Computed values

Task: estimate the PBE+D3(BJ) result for WSSe (P3m1).
Answer: unit-cell edge length a 3.214 Å and cell length c 24.94 Å